{"compound": "La2AsN", "space_group": "P4/mmm", "method": "PBEsol", "energy relative to the composition-weighted average of LaN and LaAs in their Fm-3m forms [meV per atom]": 378.8}